First-principles data

| crystal | space group | system | theory | result |
|---|---|---|---|---|
| Zr4PdAu | Cmmm | - | HSE | mean atomic volume 20.6 Å3/atom |
| CaAg4P2 | Cmmm | +1.6% biaxial (001) strain at constant perpendicular cell length | HSE | computed bandgap 0.00 eV |